Computed values

r²SCAN+rVV10 run on PdNa2O2 (space group Immm, no. 71) finished: volumetric mass density = 4.87 g/cm3, E_coh per atom = 3.69 eV/atom; vs measured: PdNa2O2 (orthorhombic): density 4.6 g/cm³ (X-ray density, X-ray diffraction)
r2SCAN meta-GGA run on Zr2N (space group P-3m1, no. 164) finished: highest magnetic moment on any atom = 0.08 Bohr magnetons, μ0M = 0.13 T, absolute DOS spin polarization at EF = 41 %, ferromagnetic stabilization energy relative to the lowest competing magnetic order = 4 meV per magnetic atom